First-principles data

Calculations on lithium hexafluorotitanate (P4₂/mnm) (biaxially strained by -4.5% in the (001) plane, cell otherwise fixed) with PET-MAD-S 1.6 (machine-learned potential) yield an energy relative to the unstrained structure of 21.34 meV atom⁻¹ and a mean in-plane stress (negative in compression) of -8.191 GPa.

Calculations on Ga1 In3 P3 Sb1 (R3m) (biaxial ε∥ = -1.5%, (0001) plane) with PBE yield an energy relative to the unstrained structure of 4.433 meV atom⁻¹ and a mean in-plane stress (negative in compression) of -1.779 GPa.

With RPBE, we obtain for Cu1 Na1 Se1 (P4/nmm) (under uniaxial strain of +2.4% in the [110] direction) an energy relative to the unstrained structure of 1.234 meV atom⁻¹ and a uniaxial normal stress (compression negative) of 0.787 GPa.

With MEAM (force field), we obtain for Al2 Mg1 (Fd3̄m) (biaxial ε∥ = +1.5%, (001) plane) an energy relative to the unstrained structure of 2.133 meV atom⁻¹ and a mean in-plane stress (negative in compression) of 1.179 GPa.

Calculations on Ge1 Pd2 Pt2 Si3 (Pm) (biaxially strained by +2% in the (001) plane, cell otherwise fixed) with PET-OMAD-S (machine-learned potential) yield an energy relative to the unstrained structure of 12.64 meV atom⁻¹ and a mean in-plane stress (negative in compression) of 6.470 GPa.

Calculations on AgCu2Sn (Fm-3m) (+1.5% biaxial strain in the (111) plane) with PET-MAD-S 1.6 (machine-learned potential) yield an energy relative to the unstrained structure of 4.252 meV atom⁻¹ and a mean in-plane stress (negative in compression) of 2.875 GPa.

With MACE-MPA-0 (machine-learned potential), we obtain for Hf3 N6 Ta2 W1 (P6̄) (under uniaxial strain of +1.2% in the [11̄00] direction) an energy relative to the unstrained structure of 0.887 meV atom⁻¹ and a uniaxial normal stress (compression negative) of 2.031 GPa.

With PET-OMat-S (machine-learned potential), we obtain for Cd1 Mg1 Te2 (R3m) (biaxially strained by -3% in the (0001) plane, cell otherwise fixed) an energy relative to the unstrained structure of 16.96 meV atom⁻¹ and a mean in-plane stress (negative in compression) of -2.740 GPa.

Calculations on GaAlAsSb (R3m) (+4.5% shear strain between [0001] and [1-100]) with PET-OMat-S+D3(BJ) (machine-learned potential) yield an energy relative to the unstrained structure of 4.371 meV atom⁻¹ and a shear stress σs of 1.206 GPa.

Calculations on Mg1 O5 Zn4 (R3̄m) (biaxial ε∥ = -1.5%, (0001) plane) with r²SCAN yield an energy relative to the unstrained structure of 5.119 meV atom⁻¹ and a mean in-plane stress (negative in compression) of -5.707 GPa.

Calculations on titanium(III) nitride (biaxial ε∥ = +1.5%, (001) plane) with GFN1-xTB (tight binding) yield an energy relative to the unstrained structure of 5.158 meV atom⁻¹ and a mean in-plane stress (negative in compression) of 5.457 GPa.

Calculations on a freestanding sheet of diantimony tritelluride (biaxially strained in plane by +1%) with PET-OMAD-S+D3(BJ) (machine-learned potential) yield an energy relative to the unstrained structure of 0.961 meV atom⁻¹ and an average in-plane stress (tensile positive) of 0.502 N/m.

Calculations on Ge5Si3 (P3m1) (+2.4% uniaxial strain along [1-100]) with GFN1-xTB (tight binding) yield an energy relative to the unstrained structure of 4.227 meV atom⁻¹ and a uniaxial normal stress (compression negative) of 2.413 GPa.

With PBEsol, we obtain for Al1 Ga3 O6 (Cm) (+2% axial strain along [010] at fixed cross-section) an energy relative to the unstrained structure of 3.945 meV atom⁻¹ and a uniaxial normal stress (compression negative) of 6.523 GPa.

Calculations on B3 aluminum monophosphide (biaxial ε∥ = -2%, (001) plane) with PBE yield an energy relative to the unstrained structure of 6.840 meV atom⁻¹ and a mean in-plane stress (negative in compression) of -2.659 GPa.

Calculations on ZrTaGe2 (Pmm2) (-2.4% uniaxial strain along [010], other dimensions held) with PET-OMAD-S (machine-learned potential) yield an energy relative to the unstrained structure of 8.120 meV atom⁻¹ and a uniaxial normal stress (compression negative) of -6.253 GPa.